PBEsol run on TaV (P4/nmm), 2 + 2 superlattice finished: ρ0 × λ (∥ c) = 4.726 10⁻¹⁶ Ω m²
PBEsol run on La3ZnCd2 (P4/mmm), lattice fixed to that of La3ZnIn2 finished: ρ0 × λ (∥ c) = 17.52 10⁻¹⁶ Ω m²
r2SCAN run on Be5Sc (P6/mmm) finished: ρ0 × λ (∥ c) = 11.72 10⁻¹⁶ Ω m²
r2SCAN run on Cu2GaZn3 (P-4m2) finished: ρ0 × λ (∥ c) = 7.775 10⁻¹⁶ Ω m²
PBEsol run on CuInSn (P63mc), on the lattice of AuInSn finished: ρ0 × λ (∥ c) = 10.99 10⁻¹⁶ Ω m²
r2SCAN run on Sr2Zn (I4/mcm) finished: ρ0 × λ (∥ c) = 20.76 10⁻¹⁶ Ω m²
PBEsol run on dizirconium carbide (P42/mnm) finished: ρ0 × λ (∥ c) = 11.45 10⁻¹⁶ Ω m²